* AlH3(N(CH3)3)* → AlH2(N(CH3)3)* + H* on Rh(111) precovered with 11.9 Al per nm², supercell area of 1.01 nm²: r2SCAN+rVV10//rev-vdW-DF2 (remark: the same calculation in rev-vdW-DF2 missed its lab check on clean surfaces' barriers; the barrier may be too high, as the path starts above the reactants' lowest state; the surface itself rearranges; the layer rearranges into a higher form than its reference, and a lower one may exist; the search may have missed a lower arrangement of the layer; the slab's lower magnetic state isn't used) activation barrier from the adsorbed reactant 0.08 eV, energy of the transition state relative to the gas-phase reactant -2.03 eV, energy of the transition state less that on the clean surface, both relative to the gas 2.57 eV